DFT results

We ran r2SCAN meta-GGA on ordered Sn₀.₇₅Si₀.₂₅O₂ [R3̄] and found that its E_f is -1.97 eV per atom.
We ran GFN1-xTB (tight binding) on willemite-II Si₃N₄ ((111) plane strained biaxially by -1.5%, remaining dimensions unchanged) and found that its calculated Eg is 4.67 eV. In experiments on unstrained Si3N4 (amorphous), the band gap is 5.0 eV (298 K).
We ran r2SCAN meta-GGA on a two-dimensional structure of Ga₆TeSe₂S₃ (-0.8% uniaxial strain along the shortest lattice vector) and found that its calculated lowest direct band-gap energy E_dir is 2.357 eV.
We ran HSE06@PBE on Al₂Ga₃InP₆ [Cm] ((100) biaxial strain, ε = +2.4%) and found that its calculated Eg is 1.79 eV.
When ferroelectric orthorhombic HfO₂ (-0.8% uniaxial strain parallel to [010]) is calculated with PET-MAD-S 1.6 (machine-learned potential), the strain energy is 0.782 meV atom⁻¹ and the axial stress under uniaxial loading (tensile positive) is -2.764 GPa.
We ran DFT (PBEsol) on a two-dimensional structure of InBiSeTe₂ (remark: doubtful) and found that its electron affinity (EA) is 4.45 eV.
We ran DFT (PBEsol) on AlGaBiInSb₄ [Ama2] and found that its mean atomic volume is 33.6 Å³ per atom.
When epsilon-FeSi [P213] (at 8 GPa) is calculated with DFT (PBE), the frequency of the lowest Γ-point optical mode (negative values denote imaginary frequencies) is 215.7 cm^-1.